DFT results

With r2SCAN+rVV10, we obtain for Se1 Sn2 Te1 (No. 6) (remark: only rough, in a semimetal) a principal plasma energy ratio ħω_p,mid/ħω_p,max of 0.97.

With rev-vdW-DF2, we obtain for Au1 K1 S1 (No. 63) a formation energy per atom of -0.79 eV/atom.